Simulation summary

With HSE06 at r²SCAN's lattice, we obtain for N on a lattice site neighboring N on a lattice site ($\mathrm{N_{C}}$–$\mathrm{N_{C}}$) in C in Fd-3m (charge +1, D3d symmetry) an average N–C distance over 3 neighbors for the second of the defect's two N atoms of 1.478 angstrom and an interatomic distance d_N–C averaged over 3 C atoms adjacent to one member of the defect's N pair of 1.478 angstrom.